PtAl$_2$ in Fm$\bar{3}$m, no. 225, F$_\text{i}$ diffusion by r²SCAN+rVV10 on rescaled r²SCAN geometries (remark: not checked against measurements; a lower, broken-up form of the interstitial isn't counted; one hop wasn't confirmed by a DFT saddle, so a barrier may be higher; in at least one functional the barrier is too small to resolve) => migration energy for three-dimensional diffusion excluding zero-point energy 0.23 eV, 3D diffusion barrier with r2SCAN zero-point correction 0.21 eV